First-principles data

Compound & Symmetry & Functional & Remark & E_form [eV atom⁻¹] \\
\hline
HfZrTi2Si4 & Pmmm & PBE & doubtful: it includes the strain energy of another functional's geometry & -0.48 \\
BaNiCrF7 & C2 & PBE+U & - & -3.21 \\
orthorhombic PdGe & - & r2SCAN & doubtful: it includes the strain energy of another functional's geometry & -0.42 \\
NaCl-type ScBi & - & revPBE & - & -0.67 \\
ScAl3C3 & P63/mmc & PBEsol & - & -0.39 \\
LiBSe2 & P3m1 & SevenNet-l3i5 (machine-learned potential) & - & -0.35 \\
HfV2Si3C6 & P31m & MACE-MPA-0 (machine-learned potential) & - & -0.10 \\
HfSnS2Se2 & P3m1 & PBE & doubtful: it includes the strain energy of another functional's geometry & -0.89 \\
Ni6PbSb & P4/mmm & PBEsol & doubtful: it includes the strain energy of another functional's geometry & -0.04 \\
RuNi3Si4 & Pm & r2SCAN & - & -0.53 \\
K3Mo2O7Cl & P6_3/mmc & TPSS & doubtful: it includes the strain energy of another functional's geometry & -2.01 \\
WSn2ReS8 & P3m1 & rev-vdW-DF2 & doubtful: it includes the strain energy of another functional's geometry & -0.38 \\